Computed values

Within r²SCAN, Sn on In's site near the interface of amorphous HfO2 on amorphous In2O3 (3.0 Å into the amorphous In2O3 from interface 1) (remark: one site in one model; shallow levels aren't counted; includes a wider rearrangement of the stack) is found to have an energetically favored charge state with the Fermi level at the top of the valence band of amorphous In₂O₃ of 3 e and a stable charge state at the CBM of amorphous In₂O₃ of 1 e.